Simulation summary

We ran PET-MAD-S 1.6 (machine-learned potential) on the (10-10) surface of Sr2Mg6Sn3 (P-62m) (7.5 Å film) and found that its surface energy is 0.6 J/m². When CuAl5(110) surface (Pmmm, no. 47) (d_slab = 11.2 Å) is calculated with r²SCAN, the work function is 4.2 eV. When ZrTaSe2Te2 (P-3m1, no. 164) is calculated with LDA (VWN), the density of states within about 0.4 eV of the Fermi level is 0.408 states/eV per atom. We ran PBEsol on the (010) surface of NbCo6Al5 (Cmmm) (6.1 Å film) and found that its work function is 5.0 eV. We ran r2SCAN+D3(BJ) on NbV3S8 (Imm2) and found that its formation energy is -1.2 eV per atom. When AuAsO4 (I-4, no. 82) is calculated with r²SCAN, the calculated band gap is 2.4 eV. When Cd2HgZn2Se5 (R3m, no. 160) is calculated with LDA (remark: doubtful: it includes the strain energy of another functional's geometry), the formation energy is -0.5 eV per atom. When antimony incorporated on the sulfur sublattice (Sb_S) (site 1 of 3) in α′-gallium(III) sulfide (Cc, no. 9) (substitution level 1/24) is calculated with AM05, the net spin moment of the cell is 0.998 μB and the largest spin moment on one atom is 0.267 μB. We ran r2SCAN+SOC on Nb2WGe6 (C222, no. 21) and found that its density of states within about 0.4 eV of the Fermi level is 0.321 states/eV per atom. We ran TASK on the (110) surface of MgHgSe2 (I-42d) (8.5 Å film) and found that its electron affinity is 3.6 eV. When ordered Hg0.5Zn0.5S(11-20) surface (R3m, no. 160) (d_slab = 4.0 Å) is calculated with HSE06, the calculated band gap is 2.9 eV. When Ca2Ag2SeTeF2 (P4mm, no. 99) is calculated with HSE06, the lattice constant a is 4.098 Å, the lattice constant c is 9.429 Å, the density is 5.669 g/cm³, the mean distance to the nearest neighbour is 2.599 Å and the mean distance from Ca to its 4 nearest neighbours is 2.398 Å.